{"compound": "c-elemental silicon", "system": "single vacancy (Vac_{Si}), charge +1, spin 1/2, about D2d symmetry, nucleus: Si with 4 Si at 2.35 to 2.39 Å, 3.9 Å from the atom with the most spin, mean of 8 alike", "method": "HSE06", "remark": "the ground state is unsure; may not be the lowest state of this charge; not fully relaxed; not the lowest state that a search found; the isotropic part lacks core polarization", "isotropic hyperfine constant a(²⁹Si) [MHz]": -9.13, "silicon-29 dipolar hyperfine coupling constant (A∥ − A_iso)/2 [MHz]": -2.02}
{"compound": "beta-Si3N4", "space_group": "P63/m", "system": "vacancy of Si, charge 0, spin 1, about Cs symmetry, nucleus: Si with 4 N at 1.73 to 1.74 Å, 4.38 Å from the atom with the most spin, mean of 2 alike", "method": "HSE06", "remark": "the isotropic part lacks core polarization", "isotropic hyperfine constant a(²⁹Si) [MHz]": -2.11, "silicon-29 dipolar hyperfine coupling constant (A∥ − A_iso)/2 [MHz]": -0.39}
{"compound": "3C-carborundum", "space_group": "F-43m", "system": "silicon vacancy defect (Vac_{Si}), 3C polytype, charge +1, spin 1/2, about C2v symmetry, nucleus: Si with 4 C at 1.87 to 1.90 Å, 3.72 Å from the atom with the most spin, mean of 2 alike", "method": "DD-PBE0 on HSE06 geometries", "remark": "a lower, rearranged state exists; the state is in doubt; may be spin-contaminated; the isotropic part lacks core polarization", "isotropic hyperfine constant a(²⁹Si) [MHz]": -9.20, "silicon-29 dipolar hyperfine coupling constant (A∥ − A_iso)/2 [MHz]": -1.01}
{"compound": "α-quartz SiO2", "space_group": "P3221", "system": "B on Si's site next to N on O's site, charge 0, spin 1, about C1 symmetry, nucleus: Si with 3 O at 1.59 to 1.60 Å and 1 N at 1.78 Å, 1.78 Å from the atom with the most spin", "method": "r²SCAN on HSE06 geometries", "remark": "the ground state is unsure; HSE06, which gave the structure, may spread the hole too far; the isotropic part lacks core polarization", "isotropic hyperfine constant a(²⁹Si) [MHz]": 28.6, "silicon-29 dipolar hyperfine coupling constant (A∥ − A_iso)/2 [MHz]": -0.70}